* (0001) surface of LaF3, ligand transfer F* + AlCl(CH3)2 → Cl* + AlF(CH3)2, which hands Cl to a top La atom (originally bonded to 9 F), lateral cell area of 1.33 nm²: r²SCAN+rVV10 bond distance of the new Cl–La bond in the final state 2.92 angstrom